Simulation summary

Within HSE, monoclinic Sr4V4O11 (Pm, monoclinic) is found to have a calculated band gap of 1.96 eV.
Within r2SCAN+U, rhombohedral Sr3Ga2O6 (R-3m, rhombohedral) is found to have a calculated band gap of 3.44 eV.
Within r²SCAN, cubic Y32AlN32 (P-43m, cubic) (non-spin-polarized) is found to have a calculated band gap of 0.00 eV.
tetragonal Li2InAlTe4 (I-4, tetragonal) was studied in HSE06+D3, where its calculated band gap equals 2.55 eV.
Within r2SCAN+rVV10, tetragonal copper tantalum telluride (Cu3TaTe4) (I-42m, tetragonal) is found to have a calculated band gap of 0.16 eV.
Within HSE, petedunnite (CaZnSi2O6) (C2/c, monoclinic) is found to have a calculated band gap of 6.15 eV.
rhombohedral Sc16W15N48Te (R3, rhombohedral) was studied in r2SCANh, where its calculated band gap equals 2.40 eV.
triclinic Zr3SnO8 (P-1, triclinic) was studied in DD-RSH-CAM with spin-orbit coupling, where its calculated band gap equals 5.98 eV.